| Compound | Space group | Case | Theory | Remark | Result |
|---|---|---|---|---|---|
| orthorhombic ordered YSc$_{0.5}$In$_{0.5}$N$_{2}$ | Cmmm | ε$_{biax}$ = +1.2% in the (001) plane | r²SCAN | - | lattice constant a 6.774 Å; lattice constant b 9.636 Å; lattice constant c 3.350 Å; density 5.977 g/cm³; mean distance to the nearest neighbour 2.344 Å; shortest distance from N to its first shell of neighbours 2.288 Å |
| rhombohedral NaYIn$_{2}$Cl$_{6}$ | R3 | - | HSE | - | energy of formation -1.76 eV per atom |
| rhombohedral CsFeF$_{6}$ | R$\bar{3}$m | - | r²SCAN | without LO-TO splitting | top optical phonon 682 cm⁻¹ |
| monoclinic Sn$_{2}$CdO$_{2}$Cl$_{2}$ | C2/m | - | DFT-LDA | - | calculated band gap 1.77 eV |